[r2SCAN] Ta2WZrSi4 in Pmm2: density = 9.595 g/cm³, mean distance to the nearest neighbour = 2.610 Å, lattice constant a = 3.038 Å, lattice constant b = 7.988 Å, lattice constant c = 5.344 Å, mean distance from the Zr site to its 12 nearest neighbours = 2.916 Å
[rev-vdW-DF2] cubic germanium monosulfide in Fm-3m: density = 4.389 g/cm³, mean distance to the nearest neighbour = 2.705 Å, lattice constant a = 5.411 Å, shortest distance from Ge to another atom = 2.705 Å; vs measured: GeS (amorphous): density 3.31 g/cm³ (red-brown form, specific gravity)